Simulation summary

1. MoO2Cl2 adsorbate on 4H-SiC(0001) with a complete Si–H termination layer, not dissociated, surface concentration 1.02E14 cm-2: r²SCAN+rVV10 (remark: not checked against measurements) adsorption energy (negative if bound) -0.30 eV
2. PCl3 adsorbed at the fluorinated (0001) face of α-Al2O3, 15.3 bridging F per square nanometre, not dissociated, surface concentration 0.73E14 cm-2: RPBE-D3//r²SCAN+rVV10 (remark: not checked against measurements) adsorption energy (negative if bound) -0.31 eV
3. AlH2(N(CH3)2) on the Al-termination of Al3Ta(110): rev-vdW-DF2 (remark: this method missed its lab check) adsorption energy (negative if bound) -2.46 eV, formation energy (against Al(s), CH4(g), NH3(g) and H2(g)) -0.09 eV
4. AlBr* on Mo(321): optB88-vdW//rev-vdW-DF2 (remark: the same calculation in rev-vdW-DF2 missed its lab check; some starts fell apart, so it may be short-lived) adsorption energy (negative if bound) -3.66 eV, formation energy (against Al(s), HBr(g) and H2(g)) -3.46 eV
5. tmeda adsorbed on Co(0001), tmeda: tetramethylethylenediamine: optB88-vdW//rev-vdW-DF2 (remark: the same calculation in rev-vdW-DF2 missed its lab check) adsorption energy (negative if bound) -1.58 eV, formation energy (against CH4(g), NH3(g) and H2(g)) 4.13 eV
6. MgCp2 adsorbed on Si0.5Ge0.5(100)-(2×1), with one H on each dimer atom, coverage 0.82 per nm², intact: ωB97M-V//r²SCAN+rVV10 (remark: not checked against measurements; one random arrangement of the alloy) adsorption energy (negative if bound) -0.62 eV
7. adsorbed SiH3(NiPr2) on a dried amorphous SiO2 surface having strained, exposed Si atoms and 1.4 free OH groups per nm², not dissociated, surface concentration 0.69E14 cm-2: ωB97M-V//r²SCAN+rVV10 (remark: the same calculation in r2SCAN+rVV10 missed its lab check; one small patch, and a learned potential made the glass; the surface is metastable, as it has a lower form; at best metastable, as a reacted form is lower in r2SCAN+rVV10) adsorption energy (negative if bound) -1.60 eV
8. Ru(C2H5)Cp(CO)2 adsorbed on Ru(10-15) precovered with 8.9 NH per nm², 1.69 nm² surface supercell: rev-vdW-DF2 (remark: this method missed its lab check on clean surfaces) adsorption energy (negative if bound) -1.63 eV
9. H2O adsorbed on the Rh(111) surface precovered with 7.0 × 10^14 Cl atoms/cm², 1.01 nm² surface supercell: optB88-vdW//rev-vdW-DF2 (remark: the same calculation in rev-vdW-DF2 missed its lab check on clean surfaces) adsorption energy (negative if bound) -0.68 eV, change in adsorption energy from the clean surface (positive if weaker) -0.17 eV
10. Ta(NMe2)5 adsorbed on bare MgO(100), coverage 0.71 per nm², intact: rev-vdW-DF2//r²SCAN+rVV10 (remark: not checked against measurements) adsorption energy (negative if bound) -0.71 eV
11. HBr adsorbed on hydroxylated monoclinic HfO2(-111), with 2.3 terminal OH, 2.3 bridging OH and 2.3 H2O per nm², not dissociated, surface concentration 0.76E14 cm-2: r²SCAN+rVV10 (remark: not checked against measurements; at best metastable, as a reacted form is lower in r2SCAN+rVV10) adsorption energy (negative if bound) -0.44 eV
12. NHNH* on Pt(111): r²SCAN+rVV10//rev-vdW-DF2 (remark: the same calculation in rev-vdW-DF2 missed its lab check) adsorption energy (negative if bound) -1.97 eV, formation energy (against NH3(g) and H2(g)) 1.61 eV
13. EtNH2 adsorbed on Si(100)-(2×1), with one OH and one H on each dimer, and every OH on the same side of the row, not dissociated, surface concentration 0.85E14 cm-2: HSE06-D3//r²SCAN+rVV10 (remark: not checked against measurements) adsorption energy (negative if bound) -0.85 eV
14. C2H4 adsorbed on β-Si3N4(0001) with 6.0 OH and 6.0 NH per nm², coverage 0.67 per nm², intact: rev-vdW-DF2//r²SCAN+rVV10 (remark: not checked against measurements; the surface is metastable, as it has a lower form) adsorption energy (negative if bound) -0.23 eV
15. InMe3 adsorbed on diamond(100)-(2×1), with one H on each dimer atom, not dissociated, surface concentration 0.99E14 cm-2: ωB97M-V//r²SCAN+rVV10 (remark: not checked against measurements) adsorption energy (negative if bound) -0.58 eV
16. NH2 adsorbed on bare Cu(100), coverage 0.99 per nm², intact: RPA@PBEsol//r²SCAN+rVV10 adsorption energy (negative if bound) -2.58 eV